First-principles data

CaSnN2 [I-42d]
functional: PET-OMat-S (machine-learned potential)
remark: doubtful: it relaxed to a cell whose proportions differ from the given one's by over 8%
atomic volume: 16.6 A^3/atom